DFT results

Crystal  System  Method  Remark  log10 of net reaction events per site per second at 150 °C, disregarding competing reactions  log10 of net reaction events per site per second at 250 °C, disregarding competing reactions  log10 of net reaction events per site per second at 350 °C, disregarding competing reactions
a-HfO<sub>2</sub> with an OH site density of 6.7 sites/nm²  reaction O-[C3H9Si]* + HfI4 → O-HfI3* + [C3H9Si]I at a full inhibitor layer of (dimethylamino)trimethylsilane (bound by SiMe3(NMe2) + H* → SiC3H9* + C2H7N; 2.5 per nm²), 1.19 nm² cell, gas at 10 Pa  transition-state theory on optB88-vdW//r2SCAN+rVV10  not checked against measurements; one patch of a glass that a learned potential made; with estimated vibrations  -13.3  -11.1  -9.6
bare W(110)  reaction Mo(NtBu)2(NMe2)2 → Mo(NtBu)(NMe2)2* + NtBu* (Mo(NtBu)2(NMe2)2 = bis(tert-butylimido)bis(dimethylamido)molybdenum) at a full inhibitor layer of butanethiol (bound by BuSH → C4H9S* + ½ H2; 6.1 per nm²), 1.48 nm² cell, gas at 10 Pa  transition-state theory on r2SCAN+rVV10  not checked against measurements; a surface atom is drawn up, over an unknown barrier; from a constrained structure, not a true saddle; the final products' energy is unknown; the top may be a constrained point on the way into the layer; with estimated vibrations  -114.5  -93.9  -79.9